First-principles data

crystal & symmetry & case & functional & remark & largest lasting magnetic moment of any d shell in the paramagnetic regime [μB] & highest instantaneous on-site magnetic moment of the d electrons [μB] \\
\hline
RuCu$_{3}$O$_{6}$ & R$\bar{3}$ & manganese-on-ruthenium substitution (site 1 of 2), site fraction 1/4 & PBEsol+DMFT & - & 2.841 & 3.082 \\
Fe2Pt3Al & Cmmm & - & PBEsol+DMFT & - & 2.678 & 2.868 \\
PdNi4AlP & P4/mmm & Pt substituting for Pd, 1 in 4 & PBEsol+DMFT & - & 0.028 & 0.985 \\
BaZnAlSi$_{2}$ & I$\bar{4}$m2 & cobalt-on-silicon substitution, x_Co = 10% & PBEsol+DMFT & - & 0.180 & 1.325 \\
ScCu$_{2}$O$_{4}$ & C2/c & lutetium-on-scandium substitution, site fraction 1/4 & PBEsol+DMFT & doubtful: the cells may differ in a second way, such as a distortion that only some of them made, so their differences needn't come from the stated change & 0.650 & 0.898 \\
perovskite CuSeO$_{3}$ & - & tellurium-on-selenium substitution, x_Te = 25% & PBEsol+DMFT & - & 0.878 & 0.950 \\
In$_{2}$MnNiO$_{6}$(010) surface & P2$_{1}$/c & 5.3-Å-thick slab & PBEsol+DMFT & - & 2.920 & 3.123 \\
Fe$_{2}$Ge(101) surface & I4/mmm & 11.3-Å-thick slab & PBEsol+DMFT & - & 2.452 & 2.668 \\
ZrV3C4 & R-3m & neutral C vacancy (next to 3 V and 3 Zr), 32-atom cell & PBEsol+DMFT & - & 0.167 & 1.741 \\
Mn$_{6}$CoPt & P4/mmm & iridium-on-cobalt substitution, site fraction 1/4 & PBEsol+DMFT & - & 2.026 & 2.756 \\
Nb$_{6}$FeSn & Pm$\bar{3}$ & zinc-on-iron substitution, site fraction 1/4 & PBEsol+DMFT & - & 0.708 & 2.041 \\
RhCo$_{4}$ & P$\bar{6}$m2 & ruthenium-on-rhodium substitution, x_Ru = 16.7% & PBEsol+DMFT & - & 0.835 & 1.665 \\